Calculated properties

dissociation of adsorbed CCF₃ into adsorbed CCF₂ and F on Rh(100) by RPBE//rev-vdW-DF2 (remark: not checked against measurements) -> energy change of the surface reaction, each species adsorbed on its own 0.22 eV
aqueous cleavage of the Si-Si bond of SiH₂-Si on an edge of a ten-atom silicon cage capped with H, as on a (100) face (a cluster model of silicon), by F⁻ with NH₄⁺, 3 more waters included explicitly, 1 mol dm⁻³ etchant with its components already associated, proceeds associatively by ωB97M-V/SMD//B3LYP-D4 (remark: this method missed its lab check) -> electronic energy of the pre-reaction complex with respect to the separated reactants -28.7 kJ mol⁻¹, electronic energy of transition state 1 (silicon–fluorine bond formation) referenced to the infinitely separated reactants -3.0 kJ mol⁻¹, electronic energy of intermediate 1 (adduct) referenced to the infinitely separated reactants -7.0 kJ mol⁻¹, relative electronic energy of TS2 (Si–Si scission, separated reactants = 0) 28.4 kJ mol⁻¹, electronic energy ΔE of intermediate 2 (after bond scission, with a new group bound to the centre) referenced to the free reactants 11.4 kJ mol⁻¹, electronic energy of transition state 3, in which Si-O forms and one H is transferred, measured from the separated reactants 46.4 kJ mol⁻¹
reaction MoH2(cyclo[CCHCHCHCH])(Cp)* → MoH2(Cp)* + cyclo[CCHCHCHCH]* on Si-terminated hexagonal MoSi2(10-11) by r2SCAN+rVV10//rev-vdW-DF2 (remark: the same calculation in rev-vdW-DF2 missed its lab check) -> forward activation barrier from the adsorbed reactant 0.29 eV
Mo(110) (clean surface), O atom (bonded to C; one of 2 alike) of intact adsorbed dicobalt hexacarbonyl tert-butylacetylene, θ = 0.65 nm⁻² by r2SCAN on r2SCAN+rVV10 geometries (remark: partly dissociated, with a bond stretched by over 18%) -> ground-state QTAIM charge of O -1.14 e